Calculated properties

Task: estimate the HISS result for an O vacancy with 2 N in place of 2 O beside it near the interface of amorphous Al2O3 on amorphous InGa3Zn2O8 (0.7 Å into the a-Al2O3 from interface 1) (remark: one site in one model; a metastable level in HSE06; the glass itself may hold the carrier; includes a wider rearrangement of the stack; the same calculation in HSE06 missed its lab check).
Answer: transition level above valence band of amorphous InGa3Zn2O8 (+2/+1) 2.94 eV

Task: estimate the HISS result for O vacancy near the amorphous HfO2/amorphous InGa3Zn2O8 interface (d = 6.3 Å from interface 2 into a-InGa3Zn2O8, first shell 3 Ga / 1 Zn) (remark: one site in one model; a metastable level in HSE06; the glass itself may hold the carrier; a nearby site is lower; a lower state of another sort isn't counted; a lower structure may be missing; the same calculation in HSE06 missed its lab check).
Answer: transition level above valence band of amorphous InGa3Zn2O8 (+2/+1) 3.50 eV